First-principles data

Within MACE-MPA-0 (machine-learned potential), a Zn-for-Co substitution (ZnCo) in Y2CoNiB2N2 [P-4m2] (1 in 4) is found to have a ΔE_sub of 1.11 eV.
Within PBEsol+SOC, S substituting for Br in LiBrF4 [I-4] (25% S) is found to have a total magnetization of the cell of 1 μB, a maximum local spin moment of 0.421 μB and a magnitude of the largest atomic orbital magnetic moment of 0.000 μB.
The (11-20) surface of IrCo2Pt [R-3m] (6.6 Å film) was studied in r²SCAN, where its work function φ equals 4.67 eV.
Ca2Ni3CuSi2 [P3m1] was studied in r2SCAN+rVV10, where its near-Fermi-level density of states (DOS, window half-width ≈ 0.4 eV) equals 0.476 states/eV per atom.